First-principles data

Task: estimate the r²SCAN+rVV10 result for AgTe (space group Pbca).
Answer: bulk modulus 51 GPa

Q: What does r²SCAN give for HfCuSi (space group I4/mmm)?
A: The bulk modulus is 160 GPa.

Task: estimate the r²SCAN result for MnCN₂ (manganese carbodiimide) (space group R-3m) (temperature: 300) (remark: without scattering by spins).
Answer: lattice thermal conductivity in its best direction at 300 K by the Boltzmann equation in r2SCAN 12.50 W/(m K), mean lattice thermal conductivity with one isotope of each element at 300 K by the Boltzmann equation in r2SCAN 10.03 W/(m K), lattice thermal conductivity along a at 300 K by the Boltzmann equation in r2SCAN 8.79 W/(m K), lattice thermal conductivity along b at 300 K by the Boltzmann equation in r2SCAN 8.79 W/(m K) and lattice thermal conductivity along c at 300 K by the Boltzmann equation in r2SCAN 12.50 W/(m K)

Task: estimate the r²SCAN+rVV10 result for a (110)-oriented cubic indium nitride surface.
Answer: surface energy 1.73 J/m2